Calculated properties

r2SCAN meta-GGA predicts that Ta2HfN4 in Cmcm has a L* of 63, a colour parameter a* of 5, a color parameter b* of 14 and a CIELAB chroma C* of 15.

r2SCAN meta-GGA gives TiNi15Si4 in P4/mmm a L* of 85, a colour parameter a* of 0.00, a color parameter b* of 5 and a CIELAB chroma C* of 5.

r2SCAN meta-GGA gives Zn6AgCu2 in C2/m a L* of 85, a colour parameter a* of 0.00, a color parameter b* of -1 and a CIELAB chroma C* of 1.

r2SCAN meta-GGA predicts that ZnAuPd in I4mm has a L* of 84, a colour parameter a* of 3, a color parameter b* of 8 and a CIELAB chroma C* of 9.